DFT results

We ran WC on Zn₄Pb₂Se₄TeS in Cm, #8 (fixed Zn₄Hg₂Se₄TeS cell) (remark: doubtful: the gap is so narrow that the bands may be crossed or inverted) and found that its calculated smallest direct gap is 0.517 eV.

We ran PET-MAD-S 1.6 (machine-learned potential) on In₂GaAl₂Sb₅ in I-4m2, #119 and found that its shear modulus (Hill average) is 23.69 GPa, its Young's modulus (Hill average) is 60.74 GPa, its elastic constant C11 is 82.83 GPa, its elastic constant C12 is 20.34 GPa, its elastic constant C13 is 36.12 GPa and its elastic constant C33 is 67.13 GPa.

When Bi2GeS in I-42d is calculated with hybrid DFT (HSE06), the density of states within about 0.2 eV of the Fermi level is 0.360 states/eV per atom.

When BeMgZn₂S₄ in P-42m, #111 is calculated with AM05, the volume is 18.7 Å³/atom.

When CaAu₃Ga₂ in Cmmm, #65 is calculated with rVV10, the density of states within about 0.4 eV of the Fermi level is 0.362 states/eV per atom.

When La₂LuAlS₆ in R3, #146 is calculated with DFT (PBEsol), the elastic constant C13 is 42.85 GPa, the elastic constant C33 is 47.15 GPa, the elastic constant C44 is 28.82 GPa, the Poisson's ratio (Hill average) is 0.318, the longitudinal speed of sound in a polycrystal is 4.231 km/s and the transverse speed of sound in a polycrystal is 2.185 km/s.

We ran GFN1-xTB (tight binding) on GeSiC in P3m1, #156 and found that its density of states within about 0.2 eV of the Fermi level is 0.183 states/eV per atom.

When Sr₂CaO₃ in P-3m1, #164 (biaxially strained by +0.5% in the (0001) plane) is calculated with rSCAN, the calculated smallest direct gap is 3.976 eV.